Simulation summary

crystal & space group & system & functional & remark & vacuum work function [eV] \\
\hline
MgFe6Ge4 & - & (0001) film, about 13 Å thick (on the ordered crystal's own axes) & vdW-DF-C09 & - & 4.68 \\
Ga$_2$Ti$_6$As(10$\bar{1}$0) & P$\bar{6}$2m, #189 & 18.1 Å thick layer & rMS-RPBEl & - & 3.88 \\
Al$_2$Pd$_4$TiHf(11$\bar{2}$0) & P$\bar{6}$m2, #187 & 10.6 Å thick layer & r2SCAN & - & 4.48 \\
ScGeBiTe4 & R3m & sheet, 2 layers & vdW-DF2 & doubtful & 5.91 \\
CuSc$_3$Mg$_2$(110) & P4/mmm, #123 & 9.2 Å thick layer & WC & - & 3.45 \\
AlZnCuNi(110) & F$\bar{4}$3m, #216 & 6.1 Å thick layer & r2SCAN & - & 4.79 \\
AuPd$_2$Zr$_2$(001) & Cmcm, #63 & 9.7 Å thick layer & r2SCAN & - & 4.01 \\
SnAg$_4$Pd(010) & C2/m, #12 & 6.4 Å thick layer & HSE06 & - & 4.24 \\
Rh$_4$Sc$_4$Y$_5$(101) & I4/m, #87 & 7.8 Å thick layer & r2SCAN & - & 3.07 \\
TiTa$_2$HfSe$_8$ & - & I-for-Se substitution (site 1 of 8) in a sheet, 1/32 substitution & r2SCAN & doubtful & 5.22 \\
SnIr$_2$Sc$_3$(110) & P4/mmm, #123 & 8.8 Å thick layer & HSE06 & - & 3.90 \\
Bi$_4$Sb$_2$S$_2$Te$_7$ & - & Cd-for-Bi substitution (site 2 of 4) in a sheet, x_Cd = 12.5% & PBEsol & doubtful & 5.39 \\